* AgNi2Sn intermetallic in No. 216: GGA-PBE formation energy 0.09 eV/atom
* rock-salt lithium iodide: GGA-PBEsol D_calc 4.324 g/cm3, average distance from each atom to its closest neighbor 2.951 Å, a 5.902 Å, mean distance between the iodine site and the 6 closest atoms 2.951 Å [lab value: density 4.06 g/cm³ (activated scintillator), a = 6.01 Å (rock salt)]
* TiRu3Al6 intermetallic in No. 38, +2% (010) biaxial strain: GGA-PBE electronic density of states near the Fermi level (within about 0.2 eV) 0.430 states/eV per atom
* chromium nickel chloride CrNiCl6 in No. 146: GGA-PBE (remark: not the ground state; doubtful: it includes the strain energy of another functional's geometry) formation energy -0.69 eV/atom
* TiCrCN in No. 123: MACE-MPA-0 (machine-learned potential) (remark: not the ground state) elastic stiffness constant C44 101.2 GPa, polycrystalline Poisson's ratio ν (Hill average) 0.260, longitudinal acoustic velocity (polycrystalline average) 7.837 km/s, transverse wave speed c_T in a polycrystalline solid 4.462 km/s, Debye temperature (elastic) 711.5 K
* hcp Tc in P63/mmc, -1.2% uniaxial strain along [1-100]: GGA-PBEsol mean transverse strain ε_trans 0.388 %
* strontium nickel tin oxide Sr3Ni2Sn4O14 in No. 5: r²SCAN maximum atom-resolved spin moment 1.950 μB
* cadmium zinc sulfide CdZn3S4 in No. 6: PET-OMat-S (machine-learned potential) mean atomic volume 21.6 Å3/atom
* D019 V3Sn: LDA (remark: doubtful: it includes the strain energy of another functional's geometry) formation energy -0.04 eV/atom [lab value: V3Sn (cubic, Pm-3n): formation enthalpy -66.9 kJ/mol (298 K)]
* Zr2TaNbS4Se4, sheet, +1.5% biaxial strain in its plane: rSCAN (remark: doubtful) electronic density of states near the Fermi level (within about 0.2 eV) 0.523 states/eV per atom
* Ge3Hf3N8 in Pm: PBE0@PBE theoretical E_g (direct) 3.662 eV
* 4H-silicon carbide, under uniaxial strain of +2.4% in the [1-100] direction: GW (G0W0@PBE) theoretical E_g (direct) 4.170 eV [lab value: unstrained SiC (cubic, F-43m): smallest direct gap 6.0 eV (300 K)]
* ZrGeTe4 in No. 36: LDA theoretical E_g (direct) 0.280 eV
* Al2Mo intermetallic in No. 164: GGA-PBEsol electronic density of states near the Fermi level (within about 0.2 eV) 0.567 states/eV per atom, average Fermi velocity 4.276 10⁵ m/s
* BaTiO3 in Amm2, +1% uniaxial strain along [010]: AM05 strain energy per atom 0.777 meV atom⁻¹, tension-positive uniaxial stress 1.881 GPa
* Ga4SbP3 in No. 215, constrained to the Ga4AsP3 lattice: GGA-PBEsol average distance from each atom to its closest neighbor 2.360 Å, mean distance between the antimony site and the 4 closest atoms 2.504 Å